Calculated properties

Crystal  Case  Method  Remark  Segregation energy vs. lowest-energy bulk site in Mo (E_seg < 0: bound) [eV]
interstitial oxygen at the asymmetric 48.9° Σ51 boundary (1 -4 0)/(-10 -2 7) in body-centred cubic molybdenum  number 36 of 121 candidate sites, most stable first, ranked by a machine-learned force field, solute areal density 0.81 nm⁻²  RPBE  not checked against measurements  -1.85